Computed values

formula, system, functional, remark, "effective piezoelectric coefficient d33,f of a clamped film along the film normal [pm/V]"
wurtzite GaN with Zn on 8.33% of the cation sites and Hf on 8.33% of the cation sites, "(0001) film at +2% biaxial strain, one quasi-random Ga40Zn4Hf4N48 cell, single domain", r2SCAN+rVV10, this method missed its lab check, 5.07